orthorhombic Ba4 O1 P2 (010) surface [Cmce], Ba termination above P by r2SCAN+rVV10 → Ba surface-atom displacement along the outward normal, referenced to the slab center -0.02 Å
orthorhombic F6 Sr1 Zr1 [Cmme] by r2SCAN with HSE06 band edges (remark: only lower bounds) → p-type Fermi-level pinning energy relative to the valence band maximum 0.85 eV, n-type pinning energy below the conduction band minimum 0.89 eV
tetragonal Cu2 O2 Sr1 [I41/amd], V_O by HSE → double donor level (+2/+1) above E_v 0.18 eV, double donor level (+2/+1) below E_c 3.01 eV, donor level (+1/0) above E_v 0.72 eV, donor level (+1/0) below E_c 2.47 eV
monoclinic C1 Ca2 Fe2 Ge2 (001) surface [C2/m], CaGe termination above Fe by r²SCAN → specific surface energy 0.74 J/m^2
tetragonal Ca1 O8 V2 Zr1 [I-4m2], v_Ca, defect formation energy minimized over growth conditions by r2SCAN with HSE06 band edges (remark: further charges may be stable) → E_form at the VBM (q = +4) -0.03 eV, E_form at the VBM (q = +3) 0.70 eV, E_form at the VBM (q = +2) 1.93 eV, E_form at the VBM (q = 0) 4.21 eV, E_form at the VBM (q = -2) 7.27 eV
ZnPdGaO4 [C2/m], (110) surface, ending in half a plane of Pd over Zn by r²SCAN → Pd surface-atom displacement along the outward normal, referenced to the slab center 0.28 Å
alpha-quartz SiO2, Al_Si-F_i pair by HSE (remark: Al_Si–F_i can rearrange into a lower defect; F_i can rearrange into a lower defect) → association energy (positive if bound) for E_F at midgap -1.04 eV, association energy (positive if bound) for E_F at the CBM -1.04 eV
monoclinic ordered BeSnAs0.5P1.5 (11-1) surface [C2], P termination above Be, from the bulk band edges by r²SCAN → E_vac − E_VBM 5.21 eV